* LaScGa2 in P4/mmm: PET-OMat-S (machine-learned potential) min. optical phonon freq. at Γ (imag. as negative) 83.85 cm^-1
* CsRbSn2O3 in R-3m, -2.4% isotropic strain within the (10-10) plane: LDA min. optical phonon freq. at Γ (imag. as negative) 25.18 cm^-1
* Zn3BiI3 in Pm, in the Zn3SbI3 lattice: r2SCAN min. optical phonon freq. at Γ (imag. as negative) 23.46 cm^-1
* In8P4As3Sb in P3m1: PBEsol min. optical phonon freq. at Γ (imag. as negative) 21.24 cm^-1
* CoCrN2 in P63mc: PET-OMat-S (machine-learned potential) min. optical phonon freq. at Γ (imag. as negative) 76.72 cm^-1
* Fe5Ni in P4/mmm: r2SCAN (remark: not the ground state) min. optical phonon freq. at Γ (imag. as negative) 77.77 cm^-1
* Pt2CoAl3 in P4/mmm, uniaxially strained by -1.5% along [110]: HISS min. optical phonon freq. at Γ (imag. as negative) 51.00 cm^-1
* RbIBr2 in R-3m: PBEsol min. optical phonon freq. at Γ (imag. as negative) 26.76 cm^-1, average high-frequency dielectric constant 3.946, polarization-averaged long-wavelength refractive index 1.986, refractive index difference ne − no 0.639
* YMg2SbO6 in R3: r2SCAN+D3(BJ) min. optical phonon freq. at Γ (imag. as negative) 176.2 cm^-1, average high-frequency dielectric constant 3.539, polarization-averaged long-wavelength refractive index 1.881, refractive index difference ne − no -0.028
* Mg4Bi2O in I4/mmm: HSE06 min. optical phonon freq. at Γ (imag. as negative) 64.99 cm^-1
* LaEuPo2 in P4/mmm, shear strain of +1.5% between the [001] and [100] directions: PBEsol min. optical phonon freq. at Γ (imag. as negative) 37.12 cm^-1
* MnP-type NiGe, uniaxially strained by +1% along [001]: r2SCAN min. optical phonon freq. at Γ (imag. as negative) 104.6 cm^-1
* AlTe in R3m, at 8 GPa: r2SCAN+D3(BJ) min. optical phonon freq. at Γ (imag. as negative) 55.55 cm^-1, average lattice thermal conductivity at room temperature 11.10 W m-1 K-1, lattice contribution to the c-axis thermal conductivity at room temperature 8.912 W m-1 K-1, mean κ_lat of the monoisotopic crystal at room temperature 11.68 W m-1 K-1
* PdNi2Al in P4/mmm, -0.5% uniaxial strain along [001]: PBEsol min. optical phonon freq. at Γ (imag. as negative) 154.6 cm^-1
* Rb3AgI4 in Cmmm: r2SCAN min. optical phonon freq. at Γ (imag. as negative) -39.58 cm^-1, average high-frequency dielectric constant 3.063, polarization-averaged long-wavelength refractive index 1.750
* Sn3Ge2S10 in P-3m1, -1.6% isotropic strain within the (0001) plane: rVV10 min. optical phonon freq. at Γ (imag. as negative) 15.90 cm^-1